At the PBE+D3(BJ) level, a sheet of MoSeS (C2/m) (1 layer) shows a hole effective mass (harmonic mean over directions) of 0.628 m_0.

At the GGA-PBEsol level, In3Al5P2As2Sb4 (Cm) shows a hole effective mass (harmonic mean over directions) of 0.183 m_0 and an enthalpy of mixing ΔH_mix from the Pm end members In4PAsSb2 and Al4PAsSb2 of 19.39 meV/atom.

At the GGA-PBE level, Al2GaInO6 (R3) (remark: doubtful) shows a hole effective mass (harmonic mean over directions) of 2.048 m_0.

At the GGA-PBEsol level, BiLi9Sb2 (Immm) shows a hole effective mass (harmonic mean over directions) of 0.252 m_0, a G_H of 26.24 GPa, a Hill-averaged Young's modulus of 62.05 GPa, a Γ-point frequency of the computational cell's topmost phonon branch of 400.7 cm-1, an enthalpy of mixing ΔH_mix from the Fm-3m end members Li3Bi and Li3Sb of 1.206 meV/atom and a Poisson's ratio (Voigt–Reuss–Hill average) of 0.182.

At the r²SCAN level, ZrHfPb2O6 (Imm2) shows a hole effective mass (harmonic mean over directions) of 0.602 m_0.

At the r²SCAN level, InBPSb (P3m1) shows a hole effective mass (harmonic mean over directions) of 0.191 m_0.

At the DFT-LDA level, a sheet of Ge2TeSe (Pmc21) (3 layers) shows a hole effective mass (harmonic mean over directions) of 0.289 m_0.

According to rSCAN, a sheet of Sb2Se3 (Pnma) (thickness 1 layer) (remark: doubtful) has a hole effective mass (harmonic mean over directions) of 0.546 m_0.